fcc palladium, (001) plane strained biaxially by -2% / LAK / density of states within about 0.2 eV of the Fermi energy: 2.118 states/eV per atom / average Fermi velocity: 2.698 10⁵ m/s / strain energy E_s: 3.378 meV/atom / average in-plane stress (tensile positive): -1.714 GPa
AlBNAs (space group Pmm2, No. 25), at 12 gigapascals / WC / density of states within about 0.2 eV of the Fermi energy: 0.180 states/eV per atom / average Fermi velocity: 8.641 10⁵ m/s
KTiPBr (space group R3m) / LDA / density of states within about 0.2 eV of the Fermi energy: 0.597 states/eV per atom / average Fermi velocity: 0.968 10⁵ m/s / spin polarization ratio near the Fermi energy: 70.02 % / maximum local spin moment: 0.651 μB
hcp Cu (space group P63/mmc), +0.8% biaxial strain in the (0001) plane / GGA-PBEsol / density of states within about 0.2 eV of the Fermi energy: 0.320 states/eV per atom / average Fermi velocity: 10.00 10⁵ m/s / strain energy E_s: 1.164 meV/atom / average in-plane stress (tensile positive): 2.483 GPa
AgCuSn (space group I4/mmm) / PBE+D3(BJ) / density of states within about 0.2 eV of the Fermi energy: 0.315 states/eV per atom
Ag₃Zn (space group Pm3̄m, No. 221), in the Pt₃Zn lattice / r²SCAN / density of states within about 0.2 eV of the Fermi energy: 0.242 states/eV per atom / average Fermi velocity: 13.13 10⁵ m/s
L11 PtPd (space group R3̄m, No. 166), at 3 gigapascals / r²SCAN / density of states within about 0.2 eV of the Fermi energy: 1.690 states/eV per atom / average Fermi velocity: 3.688 10⁵ m/s
Au₅Pd (space group R32, No. 155) / GGA-PBEsol / density of states within about 0.2 eV of the Fermi energy: 0.313 states/eV per atom
TaNbHfN₃ (space group Amm2, No. 38) / GGA-PBEsol / density of states within about 0.2 eV of the Fermi energy: 0.410 states/eV per atom
aluminium antimonide (AlSb) (space group Cmcm, No. 63), -3% uniaxial deformation along [010] / GGA-PBEsol / density of states within about 0.2 eV of the Fermi energy: 0.333 states/eV per atom / strain energy E_s: 1.250 meV/atom / uniaxial tensile stress (negative in compression): -0.758 GPa
ordered TiS₁.₅Se₀.₅ (space group P3m1, No. 156) / rev-vdW-DF2 / density of states within about 0.2 eV of the Fermi energy: 0.214 states/eV per atom
L12 Fe3Ni (space group Pm-3m) / GGA-PBE / density of states within about 0.2 eV of the Fermi energy: 1.360 states/eV per atom / average Fermi velocity: 2.648 10⁵ m/s / spin polarization ratio near the Fermi energy: 16.66 % / maximum local spin moment: 1.852 μB
HfCoSi (space group F4̄3m, No. 216) / revPBE / density of states within about 0.2 eV of the Fermi energy: 1.335 states/eV per atom / average Fermi velocity: 1.854 10⁵ m/s / spin polarization ratio near the Fermi energy: -27.96 % / maximum local spin moment: 0.451 μB
ordered TaAs₀.₅P₀.₅ (space group Imm2, No. 44), +1% [010] uniaxial strain, lateral dimensions fixed / RPBE / density of states within about 0.2 eV of the Fermi energy: 0.141 states/eV per atom
PbTi₂HfS₆ (space group P4/mmm, No. 123) / LDA (remark: doubtful) / density of states within about 0.2 eV of the Fermi energy: 0.647 states/eV per atom
CoFe (space group R3̄m, No. 166), in the PtFe lattice / GGA-PBEsol / density of states within about 0.2 eV of the Fermi energy: 1.261 states/eV per atom / average Fermi velocity: 2.570 10⁵ m/s / spin polarization ratio near the Fermi energy: -74.27 % / maximum local spin moment: 2.783 μB; vs experiment: unstrained Fe0.5Co0.5 (alloy): ordered moment 2.9 μB (for Fe, neutron diffraction)
WSnTe₄ (space group P3m1, No. 156), at 4.5 gigapascals / LDA (remark: doubtful: the result may have an error that comes from the set-up or the analysis) / density of states within about 0.2 eV of the Fermi energy: 0.581 states/eV per atom
YMg3Si2 (space group P6/mmm), at 0.5 GPa / GGA-PBE / density of states within about 0.2 eV of the Fermi energy: 0.476 states/eV per atom
AuTlSeTe (space group P3m1), at 2 GPa / r²SCAN (remark: doubtful) / density of states within about 0.2 eV of the Fermi energy: 0.295 states/eV per atom
Mo2Ru2CAs3 (space group P3m1) / LDA / density of states within about 0.2 eV of the Fermi energy: 0.955 states/eV per atom
Ag₂Y (space group Fd3̄m, No. 227) / GGA-PBEsol / density of states within about 0.2 eV of the Fermi energy: 0.857 states/eV per atom
In₂NAs (space group P3m1, No. 156), (101̄0) plane strained biaxially by -1% / GGA-PBEsol / density of states within about 0.2 eV of the Fermi energy: 0.189 states/eV per atom / strain energy E_s: 1.720 meV/atom / average in-plane stress (tensile positive): -1.251 GPa
NiSbTe4 (space group P2/m) / revTPSS / density of states within about 0.2 eV of the Fermi energy: 0.577 states/eV per atom
Zr₂GaBiTe₂ (space group P4̄m2, No. 115) / GGA-PBEsol (remark: doubtful) / density of states within about 0.2 eV of the Fermi energy: 0.217 states/eV per atom
TiMo (space group Cmmm), -0.5% uniaxial strain along [010] / LDA / density of states within about 0.2 eV of the Fermi energy: 1.116 states/eV per atom / average Fermi velocity: 4.758 10⁵ m/s / strain energy E_s: 0.455 meV/atom / uniaxial tensile stress (negative in compression): -0.799 GPa
Ni₃CoAl₆ (space group P3m1, No. 156), in the Ru₃CoAl₆ lattice / AM05 / density of states within about 0.2 eV of the Fermi energy: 0.422 states/eV per atom
AgCu₂Ge (space group Pm, No. 6), in the AgCu₂Sn lattice / TPSS / density of states within about 0.2 eV of the Fermi energy: 0.303 states/eV per atom
HfVTe₄ (space group P2/m, No. 10) / WC / density of states within about 0.2 eV of the Fermi energy: 0.545 states/eV per atom / spin polarization ratio near the Fermi energy: 63.06 % / maximum local spin moment: 1.455 μB
NaInB₂C₂ (space group P3̄m1, No. 164), at 3 gigapascals / GGA-PBEsol / density of states within about 0.2 eV of the Fermi energy: 0.232 states/eV per atom
LuAg₂ (space group I4/mmm, No. 139) / r²SCAN / density of states within about 0.2 eV of the Fermi energy: 0.324 states/eV per atom / average Fermi velocity: 6.953 10⁵ m/s
AgAu₂In₃ (space group P3m1, No. 156) / LDA / density of states within about 0.2 eV of the Fermi energy: 0.432 states/eV per atom
TaNi₃Cu₃Ga (space group Pmmm, No. 47) / revTPSS / density of states within about 0.2 eV of the Fermi energy: 0.925 states/eV per atom